With r2SCAN+D3(BJ), we obtain for Cs2AgInCl2F4 (space group I4/mmm) (remark: doubtful: it includes the strain energy of another functional's geometry) a mixing energy relative to Cs<sub>2</sub>AgInCl<sub>6</sub> and Cs<sub>2</sub>AgInF<sub>6</sub> in the Fm-3m structure of 55.43 meV/atom.
With PET-MAD-S 1.6 (machine-learned potential), we obtain for AgCl<sub>4</sub>Cs<sub>2</sub>F<sub>2</sub>In (space group I4/mmm) (remark: doubtful: the cell and its end members may not have kept one structure) a mixing energy relative to Cs<sub>2</sub>AgInCl<sub>6</sub> and Cs<sub>2</sub>AgInF<sub>6</sub> in the Fm-3m structure of 30.05 meV/atom.